junction between In0.6875Ga0.3125As0.4375P0.5625 and In0.4375Al0.1875Ga0.375As0.375P0.625, pseudomorphic on InP(001)
functional: HSE06 + SOC
electron barrier from the first layer into the second: 0.320 eV
hole barrier from the first layer into the second: 0.0365 eV
calculated first layer's gap: 0.994 eV
calculated second layer's gap: 1.35 eV

NaAlF4(010) deposited on GeSb2Te4(0001)
functional: r2SCAN+rVV10 with HSE06 band edges
valence offset (film less substrate): -5.27 eV
conduction offset (film less substrate): 3.79 eV